PbH3Br (Cmc21), at 5 GPa
functional: r²SCAN
direction-averaged hole mass m<sub>h</sub> (harmonic mean): 0.748 m_0

AgAlSiTe4 (I-4), +0.8% uniaxial strain along [001]
functional: r²SCAN
direction-averaged hole mass m<sub>h</sub> (harmonic mean): 0.333 m_0
strain energy E<sub>s</sub>: 0.165 meV/atom
σ<sub>uniaxial</sub> (tensile > 0): 0.221 GPa

AsSI (arsenic sulfoiodide) (P-1)
functional: vdW-DF
direction-averaged hole mass m<sub>h</sub> (harmonic mean): 0.813 m_0

MoCl<sub>6</sub> (P-31m)
functional: DFT-LDA
direction-averaged hole mass m<sub>h</sub> (harmonic mean): 2.418 m_0

AgAlO<sub>2</sub> (silver aluminate) (P6<sub>3</sub>/mmc), +1.2% shear strain between [11-20] and [1-100]
functional: GGA-PBEsol
remark: doubtful: two programs disagree under PBEsol
direction-averaged hole mass m<sub>h</sub> (harmonic mean): 2.762 m_0

ZnSnAsP (I2<sub>1</sub>2<sub>1</sub>2<sub>1</sub>), +3.6% uniaxial strain along [100]
functional: GLLB-SC
direction-averaged hole mass m<sub>h</sub> (harmonic mean): 0.106 m_0

cubic lead scandium niobate (Fm-3m)
functional: MS2
direction-averaged hole mass m<sub>h</sub> (harmonic mean): 0.459 m_0

Se (selenium) (C222<sub>1</sub>)
functional: DFT-LDA
remark: doubtful: it relaxed to a cell whose proportions differ from the given one's by over 8%
direction-averaged hole mass m<sub>h</sub> (harmonic mean): 0.521 m_0
experiment: Se (trigonal, P3121): hole mass 1.4 m_e (density-of-states)

half-Heusler TiPtGe (F-43m), +0.75% uniaxial strain along [110]
functional: rSCAN
direction-averaged hole mass m<sub>h</sub> (harmonic mean): 0.637 m_0
strain energy E<sub>s</sub>: 0.516 meV/atom
σ<sub>uniaxial</sub> (tensile > 0): 1.393 GPa

α-lead(II) oxide (P4/nmm), +6.75% shear strain between [100] and [001]
functional: optB86b-vdW
remark: doubtful
direction-averaged hole mass m<sub>h</sub> (harmonic mean): 2.673 m_0

InScCl<sub>6</sub> (C2)
functional: rev-vdW-DF2
remark: doubtful
direction-averaged hole mass m<sub>h</sub> (harmonic mean): 1.901 m_0

SrPdBr<sub>6</sub> (R-3)
functional: TASK
remark: doubtful
direction-averaged hole mass m<sub>h</sub> (harmonic mean): 3.586 m_0

Na<sub>2</sub>Pt<sub>3</sub>O<sub>4</sub> (Immm)
functional: LAK
direction-averaged hole mass m<sub>h</sub> (harmonic mean): 0.476 m_0

Ca<sub>2</sub>CrO<sub>3</sub>I (P4/nmm), on the lattice of Ca2CrO3Br
functional: r²SCAN+rVV10
direction-averaged hole mass m<sub>h</sub> (harmonic mean): 2.817 m_0
largest single-site spin moment (m<sub>max</sub>): 2.387 μ_B
orbital magnetic moment of the most magnetic element: -0.021 μ_B

delafossite CuInO2 (R-3m)
functional: GGA-PBEsol
remark: doubtful
direction-averaged hole mass m<sub>h</sub> (harmonic mean): 3.409 m_0

SiC (silicon carbide) (P3m1), +2% uniaxial strain along [1-100], other dimensions held
functional: EV93
direction-averaged hole mass m<sub>h</sub> (harmonic mean): 0.565 m_0
median energy of optical transitions: 7.465 eV
experiment: unstrained SiC (4H, P63mc): hole mass 1 m_e (density-of-states)

Pd<sub>4</sub>Te<sub>3</sub>SeCl<sub>8</sub> (Cm)
functional: r²SCAN+D3(BJ)
direction-averaged hole mass m<sub>h</sub> (harmonic mean): 1.164 m_0

C<sub>6</sub>Cl<sub>6</sub> (hexachlorobenzene) (P2<sub>1</sub>/c), +1% biaxial strain in the (100) plane
functional: r²SCAN+D3(BJ)
direction-averaged hole mass m<sub>h</sub> (harmonic mean): 3.098 m_0
strain energy E<sub>s</sub>: 0.136 meV/atom
average in-plane normal stress (+ tensile, − compressive): 0.140 GPa

CuC<sub>2</sub>N<sub>3</sub> (copper(I) dicyanamide) (Pnma), +2% biaxial strain in the (001) plane
functional: r²SCAN
remark: doubtful
direction-averaged hole mass m<sub>h</sub> (harmonic mean): 2.232 m_0

Nb<sub>2</sub>O<sub>5</sub> (niobium pentoxide) (C2/m), +2.25% shear strain between [100] and [010]
functional: r²SCAN
direction-averaged hole mass m<sub>h</sub> (harmonic mean): 1.208 m_0
strain energy E<sub>s</sub>: 0.999 meV/atom
τ<sub>shear</sub>: 0.838 GPa

InSbF<sub>6</sub> (C2/m), +1.5% uniaxial strain along [100]
functional: GGA-PBEsol
remark: doubtful
direction-averaged hole mass m<sub>h</sub> (harmonic mean): 1.181 m_0

Ga<sub>4</sub>Si<sub>3</sub>GeO<sub>14</sub> (R-3m)
functional: GGA-PBEsol
direction-averaged hole mass m<sub>h</sub> (harmonic mean): 1.679 m_0
median energy of optical transitions: 9.527 eV

C<sub>4</sub>H<sub>12</sub>CuN<sub>2</sub>O<sub>4</sub> (P2<sub>1</sub>/c), at 2 GPa
functional: PBEsol+U+SOC
remark: doubtful
direction-averaged hole mass m<sub>h</sub> (harmonic mean): 4.227 m_0

BaMg<sub>2</sub>GaO<sub>4</sub>F (I4/mcm)
functional: GGA-PBEsol
direction-averaged hole mass m<sub>h</sub> (harmonic mean): 2.265 m_0